Calculated properties

| Crystal | Symmetry | Method | Average volume per atom [A^3/atom] |
|---|---|---|---|
| Cr2SeS2 | Immm | r²SCAN+rVV10 | 18.7 |